Computed values

orthorhombic Cs₃TlHf₂O₆ in Ama2, no. 40; r²SCAN; shear modulus: 15 GPa; Young's modulus: 39 GPa
BaPtSi3 in I4mm; Eliashberg theory (on r²SCAN's linear response, with PBEsol's spin-orbit correction); coherence length without defects in r2SCAN, with any correction for spin-orbit coupling: 292 nm; product of λ and the phonons' mean square energy in r2SCAN, with any correction for spin-orbit coupling: 356 meV²; logarithmic mean energy of the phonons that couple in r2SCAN, with any correction for spin-orbit coupling: 21.4 meV
rhombohedral MoTc₆C in R-3, no. 148; r²SCAN; energy of formation: 0.05 eV per atom
monoclinic Co₃RuB₅ in Cm, no. 8; r²SCAN (remark: the magnetic order is undecided); net moment: 0.20 μB per atom
orthorhombic TlAgS(100) surface in Pnma, no. 62; r²SCAN; surface energy: 0.22 J/m²
trigonal InTe₂ in P-3m1, no. 164; r²SCAN+rVV10; volume: 30.1 Å³ per atom
tetragonal Zr₂Nb₂In in I4/mmm, no. 139; r²SCAN; calculated band gap: 0.00 eV
AuS in P21/c; r²SCAN+rVV10; net moment: 0.00 μB per atom
triclinic HfGeBr₄Cl₂ in P1, no. 1; r²SCAN with the gap of HSE06, with independent particles; film's extinction coefficient k at 193 nm: 1.17; film's refractive index n at 193 nm: 2.11
trigonal Pb₃BiTe₂ in P-3m1, no. 164; r²SCAN+rVV10, for the best-conducting or the mean polarisation (remark: above a zero of ε1 at 0.94 eV that is too damped to count); energy of the lowest plasmon for the best-conducting or the mean polarisation: 5.46 eV
trigonal BiSnTe in P-3m1, no. 164; r²SCAN+rVV10; transmittance of daylight through a film 10 nm thick: 15 %; plasmonic quality −ε1/ε2 at 633 nm: 0.11; reflectance at 633 nm: 64 %; contrast of the reflectance between polarisations at 633 nm: 3 points; mean ε2 of the transitions between bands from 800 to 2500 nm: 39.0; mean absorption of a small sphere in water from 700 to 1350 nm: 2.7 μm² per μm³
beta-manganese dioxide in P4₂/mnm, no. 136; Meep, on r²SCAN+U with the gap of HSE06; wire-grid extinction ratio at 365 nm: 9.5 dB; wire-grid transmittance at 365 nm: 82 %
hexagonal RuOs₃B₄ in P-6m2, no. 187; r²SCAN; reflectance at 58.4 nm by TDDFT: 39.1 %; reflectance at 30.4 nm by TDDFT: 1.79 %; depth of absorption at 58.4 nm by TDDFT: 4.4 nm; depth of absorption at 30.4 nm by TDDFT: 19.9 nm
Th3PaC4 in R-3m, spin-orbit: if heavy; the bands' velocities (r²SCAN, with PBEsol's spin-orbit correction); plasma energy in r2SCAN, with any correction for spin-orbit coupling: 2.85 eV
SrZnSiS4 in P31; r²SCAN, of the electrons alone, at long wavelengths; birefringence: 0.011; refractive index: 2.185
antiperovskite Sc₃InB(310) surface in Pm-3m, no. 221; r²SCAN; surface energy: 1.54 J/m²
monoclinic CaCu₂SnO₄ in C2/m, no. 12; r²SCAN; calculated band gap: 1.00 eV
orthorhombic Cd₁₇Ge₂Te₁₇ in Pmm2, no. 25; HSE06; calculated band gap with spin-orbit coupling: 0.79 eV
rhombohedral Ho₃Mn₂Cu₇ in R-3m, no. 166; revTPSS; energy of formation: -0.11 eV per atom
hexagonal TiMoC₂ in P6₃/mmc, no. 194; r²SCAN; density: 6.91 g/cm³; energy above competing phases: -5 meV/atom; cohesive energy: 7.01 eV/atom; states at Fermi level: 0.08 per eV per atom
rhombohedral Ba₃PbNiCrRe₂O₁₂ in R3m, no. 160; r²SCAN; volume: 12.7 Å³ per atom
Zn3TiGe2N6 in Pna21; Meep, on r²SCAN with the gap of HSE06; efficiency of a flat lens's zone at 532 nm: 55 %
cubic Ca₆Sn₂NF in Fm-3m, no. 225; r²SCAN; bulk modulus: 50 GPa
monoclinic SrAl₂GeO₆ in C2/m, no. 12; r²SCAN; energy of formation: -2.87 eV per atom